Task: estimate the LDA (VWN) result for Fe5SiAs (P4/mmm, tetragonal) (-3% biaxial strain parallel to (001)).
Answer: net magnetization 1.24 Bohr magnetons per atom